First-principles data

Crystal  Space group  Case  Functional  Remark  Result
displacement of H₂O from [Ir(H₂O)₆]³⁺ by C₆H₅N₃ to form [Ir(C₆H₅N₃)(H₂O)₅]³⁺ in aqueous solution  -  ligand, in any protonation state: benzotriazole  r2SCAN-D4/SMD//B3LYP-D4 with no outer waters  the same calculation in ωB97M-V/SMD missed its lab check; the method's mean absolute error on like measurements is 10.1 log units  log10 of the binding constant at 25 °C 11.3
the reaction Al(CH3)3Cl* → Al(CH3)2Cl* + CH3* on Al/Cu-terminated θ-CuAl2(101)  -  -  r2SCAN+rVV10//rev-vdW-DF2  the same calculation in rev-vdW-DF2 missed its lab check  activation barrier from the adsorbed reactant 0.20 eV
amorphous In-Ga-Zn oxide (In:Ga:Zn = 2:3:1)  -  O atom (bonded to 2 Ga and 1 Zn at 1.82 to 1.99 Å), defect-free, quenched sample 5  HSE06 on r2SCAN geometries  such values missed their lab check; a learned potential made the glass  quadrupole coupling C_Q of ¹⁷O 5.79 MHz
amorphous SiO2 with 4.1 OH per nm²  -  etch step (*O)3SiF + HF(g) → (*O)2SiF2 + *OH (HF breaking the Si-O back bond), at a site where one Si atom starts bonded to F at 1.59, O at 1.60, O at 1.63, O at 1.63 Å, 1.45 nm² cell  ωB97M-V//r2SCAN+rVV10 with a CCSD(T) cluster correction  r2SCAN+rVV10 missed its lab check on barriers; one patch of a glass that a learned potential made; one site of one small amorphous model; the reference surface relaxed to a lower form; the surface is metastable, as it has a lower form  activation barrier (from the adsorbed state) 1.44 eV
HCOOH(a) → HCO(a) + OH(a) on iodine-precovered molybdenum (110) at 5.3 I nm⁻²  -  1.12 nm² of surface per periodic cell  harmonic transition-state theory on RPBE//rev-vdW-DF2  the layer rearranges into a higher form than its reference, and a lower one may exist  log10 of the backward rate constant in s⁻¹ (300 °C, per site at unit coverages) 0.7
a shorted capacitor of polar (Pca21) ZrO2 (001) between Mo(110) electrodes  -  8 cation planes thick, bcc Mo strained to fit the film, abrupt single-domain model, polarization counted from cubic fluorite, with 1/2 H added for each outermost cation at its top interface, polarized toward the top interface, planes counted from the interface that the polarization points away from  r2SCAN+rVV10  not checked against measurements  mean cation Bader charge in cation plane 1 2.45 e; mean cation Bader charge in cation plane 2 2.68 e; mean cation Bader charge in cation plane 3 2.68 e; mean cation Bader charge in cation plane 4 2.68 e; mean cation Bader charge in cation plane 5 2.68 e; mean cation Bader charge in cation plane 6 2.68 e
beta-Ga₂O₃  -  P_{O}, O site in a shell of 3 Ga, mean radius 1.91 Å, charge states 0 and -1 with net moments of 1 μB and 0 μB respectively  r²SCAN  one charge is never the lowest (negative U); the host also self-traps holes; such barriers missed their lab check, and real ones can be far lower  classical capture barrier from the configuration-coordinate curves (hole capture at charge -1) 0.36 eV; Marcus capture barrier (hole capture at charge -1) 0.22 eV
H atom transfer from adsorbed CH₃CH₂C to the Al-terminated Ni₂Al₃(101̄1) surface, leaving CH₃CHC*  -  -  r2SCAN+rVV10//rev-vdW-DF2  not checked against measurements  reaction energy (each species adsorbed separately) 0.35 eV
second transition state in the aqueous oxidation of the Si-Si bond of Si(OH)-Si at a corner of a ten-atom cage cut from silicon and capped with H, as on a (111) face (a cluster model of silicon) by H2O2 with HF  -  3 further explicit waters, etchant at 1 mol/L, its parts already together, multistep oxidation; at this point: Si-O forms, Si-Si breaks, O-O breaks and 3 H transfers  ωB97M-V/SMD//B3LYP-D4  -  Si-Si Wiberg bond order (bond to the leaving group) 0.66; intrinsic atomic orbital charge on the central Si 0.71 e; intrinsic atomic orbital charge on the leaving Si 0.14 e
hexagonal GaN  -  nearest-neighbor Mg_{Ga}–Mn_{Ga} pair, charge -1, Cs symmetry, local vibrational mode: the highest of 4, mainly a stretch of N-Mg, in a phonon gap  r²SCAN  its lab check passed, but had no case like this  harmonic wavenumber 497 cm-1; harmonic wavenumber (²⁶Mg in place of ²⁴Mg at the defect's Mg) 495 cm-1
elementary step Ru(cymene)(chd)(ads) → Ru(cyclo[C(CH(CH₂)(CH₃))CHCHC(CH₃)CHCH])(chd)(ads) + H(ads) on Ru(101̄5) at a NH precoverage of 5.9 nm⁻²  -  1.69 nm² cell, chd: 1,3-cyclohexadiene, cymene: p-cymene  optB88-vdW//rev-vdW-DF2  the same calculation in rev-vdW-DF2 missed its lab check on clean surfaces' barriers; the layer rearranges into a higher form than its reference, and a lower one may exist; an adsorbate's ring lies on the surface, and has nearly left its metal; an adsorbed state may be short-lived; the search may have missed a lower arrangement of the layer; a lower path, on which other bonds change too, may exist  activation barrier from the adsorbed reactant 1.07 eV
Ti3SiC2  P63/mmc  Ir migration by the vacancy mechanism, on Si's site, paired with a vacancy of Si  PBEsol on r2SCAN geometries  the same calculation in r2SCAN missed its lab check; diffusion in real samples may be far faster  activation energy of diffusion with equilibrium vacancies (against bulk Si) 3.14 eV
h-BN  P63/mmc  N on B's site, at the measured lattice, charge +1, spin 1/2, about D3h symmetry, nucleus: B with 3 N at 1.45 Å, 3.63 Å from the atom with the most spin, mean of 6 alike  HSE  in a test radical the isotropic part was over 25% off the all-electron value  isotropic ¹¹B hyperfine coupling a 0.02 MHz; axial ¹¹B hyperfine coupling b (A∥ = a + 2b) 0.41 MHz
gaseous NbCl4(NHMe)  -  name: tetrachloro(methylamido)niobium  binary-encounter-Bethe (BEB) theory on G0W0 levels//ωB97X-D3(BJ)  not checked against measurements  electron-impact ionization rate coefficient (Maxwellian electrons, kT = 2 eV) 4.7e-16 m³/s; electron-impact ionization rate coefficient (Maxwellian electrons, kT = 3 eV) 4.5e-15 m³/s; electron-impact ionization rate coefficient (Maxwellian electrons, kT = 5 eV) 3.2e-14 m³/s; electron-impact ionization rate coefficient (Maxwellian electrons, kT = 10 eV) 1.7e-13 m³/s
MgZn7Se8  F-43m  Sn on Se's site, an ordered alloy, on the 16e site with 4 Zn neighbours at a mean 2.47 Å  r2SCAN with HSE06 band edges  may be too deep  zero phonon line (electron capture at charge +1) 1.31 eV; relaxation energy (electron capture at charge +1) 0.46 eV; mean phonon energy (electron capture at charge +1) 21 meV; lower bound on the Huang Rhys factor (electron capture at charge +1) 21.9; classical barrier to nonradiative capture (electron capture at charge +1) 0.39 eV; emission width at 300 K (electron capture at charge +1) 0.37 eV
an extra Sr atom in amorphous AlN  -  mean over cells' lowest sites  DD-PBE0 on r2SCAN geometries  not checked against measurements; a learned potential made the glass; a charge between them is left out, as it didn't stay on the guest  transition level above valence band (+2/0) 2.73 eV
a Si vacancy with added 4 H near the interface of HfO2/SiO2 on Si0.75Ge0.25(001) strained to Si  -  3.1 Å into the Si0.75Ge0.25 from interface 1, the upper (001) face of Si0.75Ge0.25 against SiO2  r²SCAN  one site in one model; the defect moves or rebonds away from this site; not checked against measurements  binding energy (positive if bound) relative to 4 free H atoms (Fermi level at mid-gap of Si0.75Ge0.25) 12.20 eV; binding energy (positive if bound) relative to 4 free H atoms (Fermi level at the CBM of Si0.75Ge0.25) 11.63 eV
AlN(101̄0)-supported Nb_3 cluster (bare support)  -  most stable configuration found, no reaction with the surface  r2SCAN+rVV10  this method missed its lab check; the flat form isn't level  binding energy per atom against isolated adatoms (positive if bound) 1.17 eV; energy to detach one atom as an isolated adatom 2.29 eV; energy per atom relative to the bulk metal 1.86 eV; binding energy per atom against free atoms (positive if bound) 4.90 eV
additional cobalt atom in the amorphous GeSe matrix  -  charge state q = +3, electron chemical potential at midgap, average over the cells' most stable sites  HSE06 on r2SCAN geometries  not checked against measurements; a learned potential made the glass; an electronic state is unsure  solution energy (against a free Co atom) -2.57 eV
low-density a-InGaZnO₄ (ρ = 4.75 g/cm³)  -  In atom (neighbours O at 1.98, 2.03, 2.09 and 2.12 Å; nearest metal In at 3.22 Å; 5.45 Å from the defect) at an O vacancy (charge +1; the missing O was bonded to 2 In and 1 Zn; nearest metals In at 2.1 Å, Zn at 2.4 Å, Zn at 2.8 Å, Zn at 3.7 Å and Ga at 4.0 Å)  r²SCAN  a learned potential made the glass; this form is never the stable one in HSE06  net s spin on the atom (in its PAW sphere) 0.001 electrons; net p spin on the atom (in its PAW sphere) 0.001 electrons; net d spin on the atom (in its PAW sphere) 0.001 electrons
gas-phase dissociative electron attachment e⁻ + W(CO)5(PMe3) → W(CO)5⁻ + PMe3  -  -  B2GP-PLYP-D3(BJ)//ωB97X-D3(BJ)  not checked against measurements  thermochemical threshold energy at 0 K 0.40 eV
decomposition of adsorbed CCC to adsorbed C2 and adsorbed atomic carbon on Al/Co-terminated CoAl(110)  -  -  harmonic transition-state theory on optB88-vdW//rev-vdW-DF2  the same calculation in rev-vdW-DF2 missed its lab check on barriers; the program warned about an electronic state  log10 of the backward rate constant in s⁻¹ (300 °C, per site at unit coverages) 1.3
Rh  Fm-3m  kink in the step along [1-10] on the (110) surface, unreconstructed, from the vicinal (15 17 -3) surface with kinks 8.0 Å apart and terraces 10.1 Å wide, mean over the Rh atoms with 7 neighbours within 3.20 Å  GGA-PBEsol  -  outward displacement from the bulk site (normal to the vicinal surface) -0.12 Å; mean change in its bond lengths from the bulk -2.0 %; centre of its occupied d states (relative to the Fermi level) -2.36 eV
amorphous Ga-Zn oxide (Ga:Zn = 2:1)  -  Zn atom (neighbours O at 1.91, 1.93, 1.99 and 2.05 Å; nearest metal Zn at 2.97 Å; 2.57 Å from the defect) at interstitial H (charge +1; as a hydroxyl; nearest metals Ga at 2.4 Å, Ga at 2.6 Å, Zn at 2.6 Å, Ga at 2.6 Å and Zn at 3.2 Å)  LAK on r2SCAN geometries  such values missed their lab check; a learned potential made the glass  quadrupole coupling C_Q of ⁶⁷Zn 10.9 MHz; field-gradient asymmetry η 0.23